Simulation summary

Calculations on Nb₂NiSb (P2₁/m) (constrained to the Nb₂NiAs lattice) with DFT (r2SCAN) yield a θD from elastic constants of 369.2 K.

Calculations on Sc₂Se₂Te (Immm) with DFT-LDA yield a θD from elastic constants of 286.4 K.